DFT results

## LaGeN2F in No. 63, uniaxially strained by -1.6% along [100]
DFT-HSE06 results
longest F bond length in the first coordination shell: 3.189 Å
mean transverse strain ε_trans: 0.281 %

## CsBrF2 in No. 58, (010) in-plane biaxial strain of +1.5%
DFT-r2SCAN results
longest F bond length in the first coordination shell: 1.974 Å
strain along the (010) plane normal: -1.168 %